{"formula": "MoW₃", "sg": "Ama2", "xc": "GGA-PBE", "remark": "doubtful", "D(E) averaged from about 0.2 eV below to about 0.2 eV above E_F [states/eV per atom]": 0.423}